First-principles data

- CdBeSSe [Pmn21]: DFT-PBEsol lowest optical phonon at the zone centre (negative if imaginary) 44.95 cm⁻¹, mean electronic relative permittivity 6.327, long-wavelength refractive index (mean over directions) 2.515
- Al3In2P4As [Imm2]: PET-OMat-S+D3(BJ) (machine-learned potential) shear modulus (Hill average) 38.49 GPa, Young's modulus (Hill average) 98.66 GPa, Poisson's ratio (Hill average) 0.282, Vickers hardness (empirical estimate) 5.812 GPa, longitudinal speed of sound in a polycrystal 5.819 km/s, transverse speed of sound in a polycrystal 3.208 km/s
- ZnMgO2 [P4/mmm], uniaxial strain ε = +3% along [110]: DFT-r2SCAN mean lattice thermal conductivity at 300 K 14.62 W/(m K), lattice thermal conductivity across the c axis at 300 K 14.90 W/(m K), mean lattice thermal conductivity at 300 K with a single isotope of each element 14.93 W/(m K)
- Mg2HgZnTe4 [P-4m2]: MS2 calculated smallest direct gap 1.328 eV
- Sn2Al3RuY3 [P-62m]: MACE-MPA-0 (machine-learned potential) bulk modulus 76 GPa
- Mg2CdSSe2 [Imm2]: DFT-PBEsol highest zone-centre vibration of the computed cell 338.0 cm⁻¹
- VIr5 [Cmmm]: DFT-r2SCAN volume 14.0 Å³/atom
- GaAgMg2Te4 [I-42m], uniaxial strain ε = +3% along [001]: DFT-r2SCAN energy relative to the unstrained cell 2.382 meV/atom, uniaxial stress, positive in tension 0.826 GPa